{"formula": "Co3NiSb12", "sg": "R-3, #148", "xc": "r2SCAN meta-GGA", "density of states at the Fermi level [per eV per atom]": 0.29}
{"formula": "MgPd12Al3", "sg": "P4/mmm, #123", "xc": "r2SCAN meta-GGA", "density of states at the Fermi level [per eV per atom]": 0.78}